First-principles data

AgMg2Y3 in P4/mmm, on the lattice of Mg2Sc3Ag; PBEsol+SOC; D(E) averaged from about 0.2 eV below to about 0.2 eV above EF: 0.895 states/eV per atom
Ir2MoTa in Cmmm; DFT-HSE06; D(E) averaged from about 0.2 eV below to about 0.2 eV above EF: 0.579 states/eV per atom; ⟨vF⟩: 6.364 10⁵ m/s
B6Mo2Y in P6/mmm, on the lattice of YNb2B6; OFR2; D(E) averaged from about 0.2 eV below to about 0.2 eV above EF: 0.522 states/eV per atom
Ge2IrSr in R-3m, +1.5% biaxial strain in the (0001) plane; HSE12s; D(E) averaged from about 0.2 eV below to about 0.2 eV above EF: 0.568 states/eV per atom; ⟨vF⟩: 4.449 10⁵ m/s; elastic strain energy: 6.856 meV per atom; average in-plane stress (σxx + σyy)/2 (tensile > 0): 3.178 GPa